1. Si(111) with a monolayer of H (one on each outermost Si atom), etch step (*Si)3Si• + CH2F2(g) → (*Si)3SiF + CH2F(g) (the dangling bond taking F from CH2F2), 1.15 nm² slab model: HSE06-D3(BJ)//r2SCAN+rVV10 with a ωB97M-V cluster correction (remark: r2SCAN+rVV10 missed its lab check on barriers; semilocal DFT tends to lower or remove radicals' barriers) barrier height ΔE‡ above the adsorbed pre-reaction complex 1.29 eV, energy of the transition state with respect to the infinitely separated reactants 1.13 eV, backward barrier from the surface-bound products 1.88 eV, overall energy barrier (largest increase from any state to a subsequent one, including desorption) 1.29 eV
2. AlN(0001) with 3/4 ML NH2 and 1/4 ML NH3 on the top-layer Al atoms, reaction N-H* + MoO2Cl2 → N-MoO2Cl* + HCl, slab cell with a surface area of 1.00 nm²: HSE06-D3(BJ)//r2SCAN+rVV10 (remark: r2SCAN+rVV10 missed its lab check on barriers; a higher saddle may lie on the way; a lower path may exist; includes a surface proton's move; other bonds change too; the polar slab has an unscreened field; the saddle may be that of another motion) barrier height measured from the adsorbed state 0.79 eV
3. clean Si(001)-2×1, with one Ge atom in the nearest like top site that isn't bonded to the site, reaction GeH4(g) → GeH3* + H* (dissociative adsorption) at the two atoms of one dimer (bare Si and bare Si), 2.36 nm² cell: HSE06-D3(BJ)//r2SCAN+rVV10 (remark: r2SCAN+rVV10 missed its lab check on barriers) ΔE‡ (from the adsorbed state) 0.47 eV, ETS − E(separated reactants) -0.18 eV, ΔE‡_rev 2.25 eV, maximum uphill energy along the reaction pathway, from any state to any later one 0.47 eV
4. non-crystalline HfO2 with 6.7 surface OH groups per square nanometer, reaction C3H9Si* + H2O → C3H10OSi + H* at a full inhibitor layer of hexamethyldisilazane (bound by SiMe3(NHSiMe3) + H* → SiC3H9* + SiC3H11N; 2.5 per nm²), slab cell with a surface area of 1.19 nm²: r2SCAN+rVV10 (remark: this method missed its lab check on layers' densities and losses; one patch of a glass that a learned potential made) barrier height measured from the adsorbed state 2.12 eV, energy of the transition state with respect to the separated reactants 1.11 eV, reaction energy from the separated reactants to the adsorbed products -0.37 eV, ΔE_rxn (separated reactants → separated products) 0.43 eV, ΔE_des (gaseous product) 0.80 eV
5. amorphous SiO2 dried to 1.4 free OH per nm², with strained Si atoms exposed, reaction O-H* + Ru(tmm)(CO)3 → O-Ru(CO)3(tmm·H)* (Ru(tmm)(CO)3 = tricarbonyl(trimethylenemethane)ruthenium), slab cell with a surface area of 1.45 nm²: HSE06-D3(BJ)//r2SCAN+rVV10 (remark: r2SCAN+rVV10 missed its lab check on barriers; a lower path may exist; one patch of a glass that a learned potential made; the saddle covers only part of the step; the saddle may be that of another motion; the slab has a lower form) barrier height measured from the adsorbed state 0.97 eV, energy of the transition state with respect to the separated reactants 0.20 eV
6. amorphous Al2O3 with 7.2 OH per nm², carrying the product of O-H* + Ru(tmm)(CO)3 → O-Ru(CO)3(tmm·H)*, reaction Ru(CO)3(tmm·H)* + H2 → Ru(CO)2(tmm·H)(H2)* + CO, 1.11 nm² cell: HSE06-D3(BJ)//r2SCAN+rVV10 (remark: not checked against measurements; a higher saddle may lie on the way; a lower path may exist; one patch of a glass that a learned potential made; the ligand could probably leave far faster unaided; the precursor's own reaction is doubtful; the saddle covers only part of the step; the saddle may be that of another motion; the slab has a lower form) barrier height measured from the adsorbed state 1.39 eV, energy of the transition state with respect to the separated reactants 1.25 eV
7. amorphous MoO3 with 4.1 × 10¹⁴ OH/cm² (model of Mo native oxide), reaction [C2H3O2]* + Hf(NMe2)4 → NMe2* + [C2H3O2]Hf(NMe2)3* (Hf(NMe2)4 = tetrakis(dimethylamido)hafnium) at a full inhibitor layer of acetic acid (bound by AcOH + OH* → C2H3O2* + H2O; 4.1 per nm²), less one molecule per cell,, slab cell with a surface area of 1.46 nm²: r2SCAN+rVV10 (remark: not checked against measurements; from a constrained structure, not a true saddle; its electronic state is in doubt; one patch of a glass that a learned potential made; the reference layer relaxed to a lower form) barrier height measured from the adsorbed state 0.52 eV
8. Ru(0001) (clean surface), reaction C6H6N* + NH3 → aniline + NH2* at a full inhibitor layer of aniline (bound by aniline → C6H6N* + ½ H2; 1.9 per nm²), slab cell with a surface area of 1.57 nm²: rev-vdW-DF2//r2SCAN+rVV10 (remark: r2SCAN+rVV10 missed its lab check on layers' densities and losses) barrier height measured from the adsorbed state 0.29 eV, energy of the transition state with respect to the separated reactants -0.57 eV, reaction energy from the separated reactants to the adsorbed products -0.61 eV, ΔE_rxn (separated reactants → separated products) 1.79 eV, ΔE_des (gaseous product) 2.40 eV
9. hydroxylated m-ZrO2(-111) with 4.5 bridging OH groups per nm², reaction O-H* + O-Hf(NEtMe)3* → (O)2Hf(NEtMe)2* + HNEtMe (later ligand exchange; following O-H* + Hf(NEtMe)4 → O-Hf(NEtMe)3* + HNEtMe; the grafted Hf is bonded to two O of the surface), lateral cell area of 1.33 nm²: ωB97M-V//r2SCAN+rVV10 (remark: r2SCAN+rVV10 missed its lab check on barriers) activation barrier 1.35 eV, backward barrier from the adsorbed products 0.34 eV
10. bare TiN(100), reaction pyridine → C5H4N* + H* (by C-H scission, on the surface's metal atoms), 1.16 nm² cell: RPBE//r2SCAN+rVV10 (remark: r2SCAN+rVV10 missed its lab check on barriers; its electronic state is in doubt) barrier height measured from the adsorbed state 0.64 eV, energy of the transition state with respect to the separated reactants 1.13 eV
11. bare bixbyite In2O3(111), reaction Hf(NMe2)4 → Hf(NMe2)3* + NMe2* (dissociative adsorption), 1.78 nm² cell: rev-vdW-DF2//r2SCAN+rVV10 (remark: r2SCAN+rVV10 missed its lab check on barriers; a higher saddle may lie on the way; the saddle covers only a later part of the step) ΔE‡ (from the adsorbed state) 0.73 eV, ETS − E(separated reactants) -1.90 eV, maximum uphill energy along the reaction pathway, from any state to any later one 0.73 eV
12. GaP(110) surface without adsorbates, reaction Be (adatom) + Ga (top layer) → Be (top layer) + Ga (adatom) (an adatom's exchange into the top layer), lateral cell area of 1.25 nm²: ωB97M-V//r2SCAN+rVV10 (remark: not checked against measurements) reaction barrier starting from an intermediate, E_act 0.56 eV, backward barrier from an intermediate 1.72 eV
13. adsorbate-free rutile SnO2(110), etch step Cl2(g) → Cl (on 1 O) + Cl (on 1 Sn) (Cl2 breaking its Cl-Cl bond), 1.29 nm² slab model: HSE06-D3(BJ)//r2SCAN+rVV10 (remark: not checked against measurements; sensitive to the slab's thickness) barrier height ΔE‡ above the adsorbed pre-reaction complex 0.22 eV, energy of the transition state with respect to the infinitely separated reactants -0.50 eV, backward activation energy Ea,b 0.94 eV
14. Mo(110) with 0.9 F per nm² on its terrace, etch step *MoO + *F → MoOF(g) (the Mo is an adatom, and takes F from the terrace), 1.12 nm² cell: rev-vdW-DF2//r2SCAN+rVV10 (remark: not checked against measurements; a higher saddle may lie on the way) activation barrier 0.24 eV, backward barrier from the adsorbed product state 0.61 eV
15. a-Si2N2O surface with 1.7 NH2 nm⁻², 3.4 OH nm⁻² and 3.4 NH nm⁻², reaction N-H* + SiH3Me → N-SiH2Me* + H2 (SiH3Me = methylsilane), slab cell with a surface area of 1.18 nm²: HSE06-D3(BJ)//r2SCAN+rVV10 (remark: r2SCAN+rVV10 missed its lab check on barriers; its edge-sharing tetrahedra may be unusually reactive; one patch of a glass that a learned potential made; the slab has a lower form) barrier height measured from the adsorbed state 1.55 eV, energy of the transition state with respect to the separated reactants 1.07 eV
16. H-covered Ge(110) surface, apart from the reacting sites, reaction Si3H8(g) → Si2H5* + SiH3* (dissociative adsorption) at two bonded surface atoms (bare Ge and bare Ge), lateral cell area of 1.36 nm²: RPBE//r2SCAN+rVV10 (remark: r2SCAN+rVV10 missed its lab check on barriers) ΔE‡ (from the adsorbed state) 0.96 eV, ETS − E(separated reactants) 1.28 eV, ΔE‡_rev 1.87 eV, maximum uphill energy along the reaction pathway, from any state to any later one 1.28 eV
17. NH2/NH-terminated amorphous Si3N4 (4.3 NH2/nm², 4.3 NH/nm²), reaction Ru(PhEt)(Et-chd) → Ru(PhEt)* + Et-chd (Ru(PhEt)(Et-chd) = (1-ethyl-1,4-cyclohexadiene)(ethylbenzene)ruthenium) at a full inhibitor layer of acetylacetone (enol) (bound by Hacac + NH2* → C5H7O2* + NH3; 3.4 per nm²), slab cell with a surface area of 1.16 nm²: r2SCAN+rVV10 (remark: not checked against measurements; crowded by its periodic images; from a constrained structure, not a true saddle; its edge-sharing tetrahedra may be unusually reactive; one patch of a glass that a learned potential made; the slab has a lower form) barrier height measured from the adsorbed state 5.65 eV
18. amorphous phase of TiO2, reaction Ti-O + H2O → Ti-OH + H-O of one molecule with one Ti-O bond, one representative site, d(Ti–O) = 1.77 Å, ∠Ti–O–Ti = 155°, attacked Ti bound to 6 O, leaving O to 2 Ti: rev-vdW-DF2 on r2SCAN+rVV10 geometries (remark: barely checked against measurements; a learned potential made the glass; other bonds change too; probably about 0.2 eV too low, to judge by coupled cluster on molecules; the search is unsure in glasses with a metal; includes the molecule's move from another atom, where it may react more easily; the attacked bond doesn't fully break) activation energy Ea from the lowest-energy pre-reaction state at the bond 0.83 eV
19. otherwise H-terminated 4H-SiC(11-20), reaction SiH4(g) → SiH3* + H* (dissociative adsorption; SiH3 goes to the C atom and H to the Si atom) at two bonded surface atoms (bare Si and bare C), lateral cell area of 1.07 nm²: rev-vdW-DF2//r2SCAN+rVV10 (remark: r2SCAN+rVV10 missed its lab check on barriers) ΔE‡ (from the adsorbed state) 0.18 eV, ETS − E(separated reactants) -0.17 eV, ΔE‡_rev 2.37 eV, maximum uphill energy along the reaction pathway, from any state to any later one 0.18 eV
20. clean NiSi(010) facet (space group No. 62 in the Pnma setting, shortest lattice vector b), reaction H2 → H* + H*, slab cell with a surface area of 1.13 nm²: optB88-vdW//r2SCAN+rVV10 (remark: r2SCAN+rVV10 missed its lab check on barriers; the slab has a lower form) barrier height measured from the adsorbed state 0.44 eV, energy of the transition state with respect to the separated reactants 0.34 eV